formula & space group & method & result \\
\hline
triclinic C11H13FN2O5 & P-1 & r2SCAN+rVV10 & slope of E_g versus pressure -119 meV/GPa; theoretical ∂E_g/∂(ln V) 1.77 eV; theoretical a_V (lowest direct gap) 1.80 eV; K 14.9 GPa \\
monoclinic C3H3CsN2O3S & P2_1/c & r2SCAN+rVV10 & slope of E_g versus pressure -3.6 meV/GPa; theoretical ∂E_g/∂(ln V) 0.07 eV; theoretical a_V (lowest direct gap) 0.21 eV; K 19.0 GPa \\
RbInI4 & R3c & r2SCAN+rVV10 & slope of E_g versus pressure -134 meV/GPa; theoretical ∂E_g/∂(ln V) 1.20 eV; theoretical a_V (lowest direct gap) 1.20 eV; K 9.0 GPa \\
BiCuTe2 & Pnma & r2SCAN+rVV10 & slope of E_g versus pressure -25.3 meV/GPa; theoretical ∂E_g/∂(ln V) 1.04 eV; theoretical a_V (lowest direct gap) -0.27 eV; K 41.3 GPa \\
C10H14N2NiO6 & P21 & r2SCAN+rVV10 & slope of E_g versus pressure -103 meV/GPa; theoretical ∂E_g/∂(ln V) 2.08 eV; theoretical a_V (lowest direct gap) 2.08 eV; logarithmic volume derivative of the magnetic moment 0.00; K 20.3 GPa \\
Ruddlesden-Popper Sr3Fe2O6 & I4/mmm & r2SCAN+U & slope of E_g versus pressure -6.6 meV/GPa; theoretical ∂E_g/∂(ln V) 0.80 eV; theoretical a_V (lowest direct gap) -1.94 eV; logarithmic volume derivative of the magnetic moment 0.14; K 121 GPa \\
TlCu2O2 & Imma & r2SCAN meta-GGA & slope of E_g versus pressure 7.8 meV/GPa; theoretical ∂E_g/∂(ln V) -0.47 eV; theoretical a_V (lowest direct gap) -1.21 eV; logarithmic volume derivative of the magnetic moment -0.03; K 59.7 GPa \\
tetragonal copper manganese titanium sulfide (Cu2MnTiS4) & I-42m & r2SCAN meta-GGA & slope of E_g versus pressure 4.5 meV/GPa; theoretical ∂E_g/∂(ln V) -0.35 eV; theoretical a_V (lowest direct gap) -0.54 eV; logarithmic volume derivative of the magnetic moment 0.13; K 78.6 GPa \\